Computed values

* the reaction Mo(CH2CHCH2)4(g) + 2 CH3CH(CH3)OH(g) → Mo(s) + 2 CH3C(CH3)O(g) + 4 CH3CHCH2(g): ωB97M-V with measured sublimation enthalpies (remark: this method missed its lab check) Δ_rH(298 K) -1.92 eV